Computed values

Rb$_2$PbZnF$_6$ in Fm-3m, cubic, at 5 GPa
functional: PET-MAD-S 1.6+D3(BJ) (machine-learned potential)
average volume per atom: 16.0 Å3/atom

MgScInGa in Pmmm, orthorhombic
functional: AM05
average volume per atom: 19.5 Å3/atom